First-principles data

Compound & Space group & Case & Method & Remark & Result \\
\hline
hexagonal LaMg$_4$Cu & P$\bar{6}$2m, hexagonal & r2SCAN structure & LAK + Boltzmann transport with a constant relaxation time & the same calculation in r2SCAN missed its lab check on Hall coefficients for a constant mean free path; so anisotropic that a polycrystal's value can lie far from the mean & 295 K ordinary Hall coeff. (low field, B along a, − for electrons, + for holes) 2.83 ×10⁻¹⁰ m³/C; low-field ordinary Hall coefficient R$_H$ at 295 K for B ∥ c 12.9 ×10⁻¹⁰ m³/C; ordinary R$_H$ at 295 K (low-field limit, directional average, negative if electron-like) 6.20 ×10⁻¹⁰ m³/C \\
cubic Li$_3$Tl & Fm$\bar{3}$m, cubic & r2SCAN structure & r2SCAN + Boltzmann transport with a constant mean free path & this method missed its lab check & ordinary R$_H$ (295 K, B → 0) 0.621 ×10⁻¹⁰ m³/C \\
NaCl-type LuS & - & r2SCAN structure & HSE06 + Boltzmann transport with a constant mean free path & the same calculation in r2SCAN missed its lab check & ordinary R$_H$ (295 K, B → 0) -1.90 ×10⁻¹⁰ m³/C \\
tetragonal Cs$_5$Hg$_{19}$ & I4/m, tetragonal & r2SCAN structure & r2SCAN + Boltzmann transport with a constant mean free path & this method missed its lab check & 295 K ordinary Hall coeff. (low field, B along a, − for electrons, + for holes) -31.7 ×10⁻¹⁰ m³/C; low-field ordinary Hall coefficient R$_H$ at 295 K for B ∥ c -16.9 ×10⁻¹⁰ m³/C; ordinary R$_H$ at 295 K (low-field limit, directional average, negative if electron-like) -26.8 ×10⁻¹⁰ m³/C \\